DFT results

With r²SCAN-L, we obtain for WRhPtNi (space group I4̄m2, tetragonal) an electronic density of states near the Fermi level (within about 0.2 eV) of 0.632 states/eV per atom and an average Fermi velocity of 4.052 10⁵ m/s. Calculations on TiSiGe (space group Fdd2, orthorhombic) with r²SCAN yield an electronic density of states near the Fermi level (within about 0.2 eV) of 0.345 states/eV per atom. Calculations on a (100)-oriented Rh₃Sn surface (space group I4/mmm, tetragonal) (7.9 Å film) with SCAN+rVV10 yield an electronic density of states near the Fermi level (within about 0.2 eV) of 0.905 states/eV per atom. With WC, we obtain for a (010)-oriented RhCo₄Pt₃ surface (space group C2/m, monoclinic) (4.0 Å film) an electronic density of states near the Fermi level (within about 0.2 eV) of 1.546 states/eV per atom, an electron spin polarization in an energy window around EF of -54.22 % and a largest local spin magnetic moment μ_spin of 2.107 μ_B. Calculations on W₃MoCr₂ (space group P4/mmm, tetragonal) with LDA yield an electronic density of states near the Fermi level (within about 0.2 eV) of 0.588 states/eV per atom. Calculations on the (110) surface of La5NS4 (space group I4/mmm) (8.6 Å film) with HSE06 yield an electronic density of states near the Fermi level (within about 0.2 eV) of 0.281 states/eV per atom. With HSE12s, we obtain for a (110)-oriented NbMo₃ surface (space group Fm3̄m, cubic) (11.2 Å film) (remark: doubtful) an electronic density of states near the Fermi level (within about 0.2 eV) of 0.618 states/eV per atom. With HSE06, we obtain for MgTi (space group P4/nmm, tetragonal) an electronic density of states near the Fermi level (within about 0.2 eV) of 0.378 states/eV per atom and an average Fermi velocity of 4.484 10⁵ m/s. With HSE06, we obtain for a (112̄0)-oriented La₂Pt₃NiIn₂ surface (space group P3m1, trigonal) (6.9 Å film) an electronic density of states near the Fermi level (within about 0.2 eV) of 0.411 states/eV per atom. Calculations on the (11-20) surface of Y2PtTe (space group R3m) (10.3 Å film) with PBEsol yield an electronic density of states near the Fermi level (within about 0.2 eV) of 0.402 states/eV per atom. Calculations on the (001) surface of YNiGe2 (space group Cmcm) (8.3 Å film) with LDA yield an electronic density of states near the Fermi level (within about 0.2 eV) of 0.489 states/eV per atom. Calculations on Y₄InSe₃ (space group I4/mmm, tetragonal) with r²SCAN+rVV10 yield an electronic density of states near the Fermi level (within about 0.2 eV) of 0.263 states/eV per atom. Calculations on beta-TiCu₃ with WC yield an electronic density of states near the Fermi level (within about 0.2 eV) of 0.654 states/eV per atom. With HSEsol, we obtain for a (100)-oriented Ba₂AuSe surface (space group Pmmn, orthorhombic) (9.1 Å film) an electronic density of states near the Fermi level (within about 0.2 eV) of 0.502 states/eV per atom. Calculations on a (112̄0)-oriented C40 vanadium disilicide surface (space group P6₂22, hexagonal) (7.5 Å film) with HSE06 yield an electronic density of states near the Fermi level (within about 0.2 eV) of 0.386 states/eV per atom. With r²SCAN+D3(BJ)+SOC, we obtain for a (100)-oriented NbRhPtCu surface (space group I4̄m2, tetragonal) (3.9 Å film) an electronic density of states near the Fermi level (within about 0.2 eV) of 0.477 states/eV per atom. With LDA, we obtain for L12 Fe₃Ni an electronic density of states near the Fermi level (within about 0.2 eV) of 1.323 states/eV per atom, an electron spin polarization in an energy window around EF of -20.80 % and a largest local spin magnetic moment μ_spin of 2.351 μ_B. Calculations on In2PAs (space group P4/mmm) with mBEEF yield an electronic density of states near the Fermi level (within about 0.2 eV) of 0.511 states/eV per atom and an average Fermi velocity of 6.792 10⁵ m/s. Calculations on the (110) surface of Heusler Rh2CuSn (space group Fm-3m) (6.5 Å film) with r²SCAN yield an electronic density of states near the Fermi level (within about 0.2 eV) of 0.822 states/eV per atom. With r²SCAN, we obtain for a (110) surface slab of Ti₄MnIr (about 8 Å thick, with Cu for the outermost Ir) an electronic density of states near the Fermi level (within about 0.2 eV) of 0.810 states/eV per atom. With r²SCAN, we obtain for a (100)-oriented Zr₃Cu₄Al₂ surface (space group C2/m, monoclinic) (8.7 Å film) an electronic density of states near the Fermi level (within about 0.2 eV) of 0.754 states/eV per atom. With HSEsol+SOC, we obtain for a (100)-oriented Ir₂PdSi₂ surface (space group P4/mbm, tetragonal) (14.0 Å film) an electronic density of states near the Fermi level (within about 0.2 eV) of 0.328 states/eV per atom. Calculations on a (112̄0)-oriented BaPt₂In surface (space group P6₃/mmc, hexagonal) (11.6 Å film) with optB88-vdW (remark: doubtful) yield an electronic density of states near the Fermi level (within about 0.2 eV) of 0.533 states/eV per atom. Calculations on Np₂Ni₂In (space group P4/mbm, tetragonal) with PBEsol (remark: not the ground state) yield an electronic density of states near the Fermi level (within about 0.2 eV) of 3.121 states/eV per atom, an electron spin polarization in an energy window around EF of 77.29 % and a largest local spin magnetic moment μ_spin of 3.145 μ_B. Calculations on a sheet of Ni5AsTe2 (space group I4/mmm) (3 layers) with rMS-RPBEl yield an electronic density of states near the Fermi level (within about 0.2 eV) of 0.703 states/eV per atom. Calculations on the (001) surface of Co5Se8 (space group F-43m) (4.8 Å film) with r²SCAN yield an electronic density of states near the Fermi level (within about 0.2 eV) of 0.715 states/eV per atom. Calculations on TiVMoCo (space group P4mm, tetragonal) with r²SCAN yield an electronic density of states near the Fermi level (within about 0.2 eV) of 0.860 states/eV per atom and an average Fermi velocity of 2.213 10⁵ m/s. Calculations on a (110) surface slab of HfTiCu (about 11 Å thick, with Pd for the outermost Cu) with HSE06 yield an electronic density of states near the Fermi level (within about 0.2 eV) of 0.439 states/eV per atom, an electron spin polarization in an energy window around EF of 15.77 % and a largest local spin magnetic moment μ_spin of 1.140 μ_B. Calculations on a (110)-oriented Ti₃Ru surface (space group Fm3̄m, cubic) (8.8 Å film) with PBEsol yield an electronic density of states near the Fermi level (within about 0.2 eV) of 1.576 states/eV per atom, an electron spin polarization in an energy window around EF of -0.54 % and a largest local spin magnetic moment μ_spin of 0.721 μ_B. With r²SCAN, we obtain for Li2NiIn (space group F-43m) an electronic density of states near the Fermi level (within about 0.2 eV) of 0.450 states/eV per atom and an average Fermi velocity of 7.049 10⁵ m/s. With HSE06, we obtain for a (110)-oriented PtSi₂ surface (space group Pnnm, orthorhombic) (12.3 Å film) an electronic density of states near the Fermi level (within about 0.2 eV) of 0.269 states/eV per atom. With optB88-vdW, we obtain for a (110)-oriented MnRh₅In₄ surface (space group P4/mmm, tetragonal) (8.9 Å film) an electronic density of states near the Fermi level (within about 0.2 eV) of 0.686 states/eV per atom, an electron spin polarization in an energy window around EF of 14.87 % and a largest local spin magnetic moment μ_spin of 3.941 μ_B.